formula & case & functional & remark & result \\
\hline
non-polar orthorhombic (Pbcn) HfO2 with Sm on 6.25% of the cation sites and compensating vacancies on 1.56% of the O sites & stress-free, one quasi-random Hf30Sm2O63 cell & r2SCAN+rVV10 & - & mean Bader charge of Sm 2.23 e; mean Bader charge of Hf 2.73 e; mean Bader charge of O -1.37 e \\
samarium-doped Hf$_{0.5}$Zr$_{0.5}$O$_{2}$ in the polar Pca2_1 phase, Sm on 12.5% of cation sites with compensating V_O on 3.12% of O sites & relaxed lattice parameters and positions (zero stress), one Hf$_{14}$Zr$_{14}$Sm$_{4}$O$_{62}$ SQS, no configurational averaging & r2SCAN+rVV10 & the polar phase is strongly distorted & mean Bader charge of Sm 2.21 e; mean Bader charge of Hf 2.72 e; mean Bader charge of Zr 2.69 e; mean Bader charge of O -1.36 e \\